formula	space group	functional	result
La<sub>2</sub>Ba<sub>2</sub>Se<sub>5</sub>	Cmce	r²SCAN+rVV10	Ba 5p PDOS per atom integrated over occupied states 6.0; occupied Ba 5p band centre relative to the VBM -12.49 eV; La 5d PDOS per atom integrated over occupied states 1.8; La 4f PDOS per atom integrated over occupied states 0.2; occupied La 4f band centre relative to the VBM -1.23 eV; Se 4p PDOS per atom integrated over occupied states 5.0
HfNi9Zn2	P4/mmm	r2SCAN	Hf 5d PDOS per atom integrated over occupied states 3.3; band center ε_5d − E<sub>F</sub> of occupied Hf states -3.13 eV; Ni 3d PDOS per atom integrated over occupied states 8.9; band center ε_3d − E<sub>F</sub> of occupied Ni states -1.89 eV; Zn 3d PDOS per atom integrated over occupied states 10; band center ε_3d − E<sub>F</sub> of occupied Zn states -7.17 eV
Ho<sub>2</sub>SiO<sub>4</sub>S	Pbcm	r2SCAN	Ho 5d PDOS per atom integrated over occupied states 1.3; occupied Ho 5d band centre relative to the VBM -4.92 eV; Si 3p PDOS per atom integrated over occupied states 0.9; occupied Si 3p band centre relative to the VBM -6.93 eV; O 2p PDOS per atom integrated over occupied states 5.0; occupied O 2p band centre relative to the VBM -5.34 eV
BaCu2Al3	P6/mmm	r2SCAN	Ba 5p PDOS per atom integrated over occupied states 5.9; band center ε_5p − E<sub>F</sub> of occupied Ba states -12.95 eV; Cu 3d PDOS per atom integrated over occupied states 9.7; band center ε_3d − E<sub>F</sub> of occupied Cu states -3.26 eV; Al 3p PDOS per atom integrated over occupied states 2.6; band center ε_3p − E<sub>F</sub> of occupied Al states -2.81 eV
Pd<sub>2</sub>Zr<sub>3</sub>	P4/mbm	r2SCAN	Zr 4d PDOS per atom integrated over occupied states 3.0; band center ε_4d − E<sub>F</sub> of occupied Zr states -1.86 eV; Pd 4d PDOS per atom integrated over occupied states 9.1; band center ε_4d − E<sub>F</sub> of occupied Pd states -3.95 eV
SnPdLa<sub>4</sub>	P2<sub>1</sub>/m	r2SCAN	La 5d PDOS per atom integrated over occupied states 2.2; band center ε_5d − E<sub>F</sub> of occupied La states -1.45 eV; La 4f PDOS per atom integrated over occupied states 0.1; band center ε_4f − E<sub>F</sub> of occupied La states -1.28 eV; Pd 4d PDOS per atom integrated over occupied states 9.2; band center ε_4d − E<sub>F</sub> of occupied Pd states -3.32 eV
Np<sub>3</sub>CdK<sub>2</sub>O<sub>12</sub>	P-1	r²SCAN+U	Np 5f PDOS per atom integrated over occupied states 3.5; occupied Np 5f band centre relative to the VBM -1.89 eV; O 2p PDOS per atom integrated over occupied states 4.5; occupied O 2p band centre relative to the VBM -2.32 eV
Au<sub>5</sub>Ba	P6/mmm	r2SCAN	Ba 5p PDOS per atom integrated over occupied states 6.0; band center ε_5p − E<sub>F</sub> of occupied Ba states -13.95 eV; Au 5d PDOS per atom integrated over occupied states 9.8; band center ε_5d − E<sub>F</sub> of occupied Au states -4.56 eV
Cu<sub>4</sub>TiHf	Cmmm	r2SCAN	Hf 5d PDOS per atom integrated over occupied states 3.4; band center ε_5d − E<sub>F</sub> of occupied Hf states -2.90 eV; Ti 3d PDOS per atom integrated over occupied states 3.0; band center ε_3d − E<sub>F</sub> of occupied Ti states -2.07 eV; Cu 3d PDOS per atom integrated over occupied states 9.7; band center ε_3d − E<sub>F</sub> of occupied Cu states -3.81 eV
Ir<sub>2</sub>TiZr<sub>2</sub>	Immm	r2SCAN	Zr 4d PDOS per atom integrated over occupied states 3.0; band center ε_4d − E<sub>F</sub> of occupied Zr states -2.33 eV; Ti 3d PDOS per atom integrated over occupied states 2.9; band center ε_3d − E<sub>F</sub> of occupied Ti states -2.17 eV; Ir 5d PDOS per atom integrated over occupied states 7.9; band center ε_5d − E<sub>F</sub> of occupied Ir states -3.44 eV
Ru<sub>5</sub>Nb<sub>2</sub>YB<sub>2</sub>	Cmmm	r2SCAN	Y 4d PDOS per atom integrated over occupied states 2.1; band center ε_4d − E<sub>F</sub> of occupied Y states -2.46 eV; Nb 4d PDOS per atom integrated over occupied states 3.9; band center ε_4d − E<sub>F</sub> of occupied Nb states -2.85 eV; Ru 4d PDOS per atom integrated over occupied states 7.2; band center ε_4d − E<sub>F</sub> of occupied Ru states -2.71 eV
Ca3Pt2As4	C2/m	r2SCAN	Pt 5d PDOS per atom integrated over occupied states 9.2; band center ε_5d − E<sub>F</sub> of occupied Pt states -3.51 eV; As 4s PDOS per atom integrated over occupied states 1.7; band center ε_4s − E<sub>F</sub> of occupied As states -11.51 eV; As 4p PDOS per atom integrated over occupied states 4.0; band center ε_4p − E<sub>F</sub> of occupied As states -3.66 eV
AgY<sub>4</sub>Se<sub>2</sub>S	P2/m	r2SCAN	S 3p PDOS per atom integrated over occupied states 4.7; band center ε_3p − E<sub>F</sub> of occupied S states -5.13 eV
Ti<sub>3</sub>YSr<sub>4</sub>O<sub>12</sub>	Im-3m	r2SCAN	Y 4d PDOS per atom integrated over occupied states 1.4; band center ε_4d − E<sub>F</sub> of occupied Y states -2.75 eV; Ti 3d PDOS per atom integrated over occupied states 2.0; band center ε_3d − E<sub>F</sub> of occupied Ti states -3.09 eV; O 2p PDOS per atom integrated over occupied states 5.0; band center ε_2p − E<sub>F</sub> of occupied O states -1.99 eV
Sc2RhIn	P4/mmm	r2SCAN	Sc 3d PDOS per atom integrated over occupied states 1.8; band center ε_3d − E<sub>F</sub> of occupied Sc states -2.37 eV; Rh 4d PDOS per atom integrated over occupied states 8.4; band center ε_4d − E<sub>F</sub> of occupied Rh states -3.11 eV; In 5s PDOS per atom integrated over occupied states 1.2; band center ε_5s − E<sub>F</sub> of occupied In states -5.96 eV
In<sub>7</sub>Cu<sub>10</sub>	C2/m	r2SCAN	Cu 3d PDOS per atom integrated over occupied states 9.7; band center ε_3d − E<sub>F</sub> of occupied Cu states -3.42 eV; In 5s PDOS per atom integrated over occupied states 1.2; band center ε_5s − E<sub>F</sub> of occupied In states -5.96 eV; In 5p PDOS per atom integrated over occupied states 2.4; band center ε_5p − E<sub>F</sub> of occupied In states -3.67 eV